Calculated properties

1. La2Ag2O2SeS (P4mm): r2SCAN meta-GGA Bader volume averaged over Ag sites 18.8 Å^3, Bader volume averaged over La sites 19.6 Å^3, Bader volume averaged over O sites 13.2 Å^3, Bader volume averaged over Se sites 27.9 Å^3, Bader volume averaged over S sites 24.5 Å^3
2. tetragonal Hf8RhCu3 (P4/mmm): r2SCAN meta-GGA Bader volume averaged over Hf sites 17.6 Å^3, Bader volume averaged over Rh sites 21.7 Å^3, Bader volume averaged over Cu sites 18.9 Å^3
3. monoclinic NaNi2O4 (Pc): r²SCAN+U Bader volume averaged over Na sites 9.0 Å^3, Bader volume averaged over Ni sites 7.1 Å^3, Bader volume averaged over O sites 13.3 Å^3
4. cubic NpBi (neptunium monobismuthide) (Fm-3m): r²SCAN+rVV10 Bader volume averaged over Np sites 25.2 Å^3, Bader volume averaged over Bi sites 41.8 Å^3
5. triclinic Mn2Sb3O5I3 (P-1): r²SCAN+U+rVV10 Bader volume averaged over Mn sites 11.5 Å^3, Bader volume averaged over Sb sites 22.0 Å^3, Bader volume averaged over O sites 13.7 Å^3, Bader volume averaged over I sites 46.3 Å^3
6. trigonal Cs3CaCd2Br9 (P-3m1): r²SCAN+rVV10 Bader volume averaged over Cs sites 39.8 Å^3, Bader volume averaged over Ca sites 13.2 Å^3, Bader volume averaged over Cd sites 16.4 Å^3, Bader volume averaged over Br sites 38.5 Å^3
7. orthorhombic MgPd5Al2 (Pbam): r2SCAN meta-GGA Bader volume averaged over Mg sites 5.0 Å^3, Bader volume averaged over Pd sites 19.3 Å^3, Bader volume averaged over Al sites 7.5 Å^3
8. tetragonal Ba2Au4InSn3 (P-4m2): r2SCAN meta-GGA Bader volume averaged over Ba sites 27.1 Å^3, Bader volume averaged over Au sites 28.1 Å^3, Bader volume averaged over In sites 22.9 Å^3, Bader volume averaged over Sn sites 24.3 Å^3
9. hexagonal TaVB4 (P6/mmm): r2SCAN meta-GGA Bader volume averaged over Ta sites 11.1 Å^3, Bader volume averaged over V sites 8.2 Å^3, Bader volume averaged over B sites 7.9 Å^3
10. LuCrO4 (I4122): r²SCAN+U Bader volume averaged over Lu sites 11.4 Å^3, Bader volume averaged over Cr sites 7.5 Å^3, Bader volume averaged over O sites 14.2 Å^3
11. Ir2TaSi (Cmcm): r2SCAN meta-GGA Bader volume averaged over Ir sites 18.8 Å^3, Bader volume averaged over Ta sites 12.8 Å^3, Bader volume averaged over Si sites 8.5 Å^3
12. tetragonal Ni2Pt2GeSi (P4mm): r2SCAN meta-GGA Bader volume averaged over Ni sites 10.6 Å^3, Bader volume averaged over Pt sites 18.2 Å^3, Bader volume averaged over Ge sites 11.9 Å^3, Bader volume averaged over Si sites 9.2 Å^3